Within r2SCAN+rVV10 shifted to the HSE06 gap, C₁₇H₁₁Cl₂N₃O (P1̄) is found to have a n (λ = 589 nm, E at 45° to a) of 1.68, a refractive index for 589 nm light polarised at an angle of 20° to the b-axis of 1.88 and a refractive index (589 nm, 44° from c) of 2.37.
BaS₃Sn (C2/c) was studied in r2SCAN+rVV10 shifted to the HSE06 gap, where its refractive index (589 nm, 34° from c) equals 2.68, its n (λ = 589 nm, E at 24° to a) equals 2.89 and its nb(589 nm) equals 3.03.